When GaGeSb [P-3m1] is calculated with r²SCAN+rVV10, the u<sub>rms</sub>,∥c(Ga, 298 K) is 0.110 Å, the root-mean-square displacement of gallium perpendicular to the c axis at 298 K is 0.121 Å, the u<sub>rms</sub>,∥c(Ge, 298 K) is 0.109 Å, the root-mean-square displacement of germanium perpendicular to the c axis at 298 K is 0.103 Å, the u<sub>rms</sub>,∥c(Sb, 298 K) is 0.108 Å and the root-mean-square displacement of antimony perpendicular to the c axis at 298 K is 0.112 Å.
We ran r2SCAN on HfGeO<sub>4</sub> [I4<sub>1</sub>/a] and found that its u<sub>rms</sub>,∥c(Hf, 298 K) is 0.051 Å, its root-mean-square displacement of hafnium perpendicular to the c axis at 298 K is 0.053 Å, its u<sub>rms</sub>,∥c(Ge, 298 K) is 0.061 Å, its root-mean-square displacement of germanium perpendicular to the c axis at 298 K is 0.051 Å, its u<sub>rms</sub>,∥c(O, 298 K) is 0.068 Å and its root-mean-square displacement of oxygen perpendicular to the c axis at 298 K is 0.069 Å.